Simulation summary

amorphous In-Ga-Zn-O (In:Ga:Zn = 2:1:2), Zn atom (bonded to 5 O; 3.69 Å from the defect) at an O vacancy (charge 0; the missing O was bonded to 1 Ga and 3 Zn; nearest metals Zn at 1.2 Å, Ga at 1.9 Å, Zn at 2.3 Å, Zn at 2.6 Å and Zn at 3.6 Å) | LAK on r2SCAN geometries (remark: such values missed their lab check; a learned potential made the glass) | quadrupole coupling C_Q of ⁶⁷Zn 4.1 MHz